Computed values

r2SCAN+rVV10 predicts that CoAg2Al2(100) (#107) (slab thickness = 11.8 Å) has a work function Φ of 4.27 eV. HISS gives BaY3Ru(001) (#51) (slab thickness = 6.6 Å) a work function Φ of 2.65 eV. GGA-PBEsol predicts that CaScSe2(11-20) (#166) (slab thickness = 7.9 Å) has a work function Φ of 2.88 eV. HSE12s predicts that Fe4Ge(110) (#87) (slab thickness = 13.1 Å) (remark: doubtful) has a work function Φ of 3.76 eV. GGA-PBEsol gives Mg2Pd3Zn4(010) (#12) (slab thickness = 7.8 Å) a work function Φ of 4.12 eV. HSE06 predicts that the (001) surface of MgPd7Sb2As2 (C2/m) (15.0 Å film) has a work function Φ of 4.75 eV. HSE06+D3(BJ) predicts that a 2D sheet of Te2Se (#160) (4 layers thick) (remark: doubtful) has a work function Φ of 6.03 eV. r2SCAN+SOC predicts that Ru4RhAl5(101) (#123) (slab thickness = 8.7 Å) has a work function Φ of 3.94 eV.